Within hybrid DFT (HSE06), a Si atom (bonded to 1 H at 1.64 Å and 3 Si at 2.34 Å; bonded to the added H; 4.2 Å into the Si from the interface) at interstitial H (charge +1; 2.6 Å into the Si from the interface) in a stack of SiO2 on (111) silicon (remark: one small model of the interface) is found to have a ground-state IAO charge of Si of 0.23 e.